SevenNet-l3i5 (machine-learned potential) run on RbZn2I5 (C2) finished: bulk modulus = 7 GPa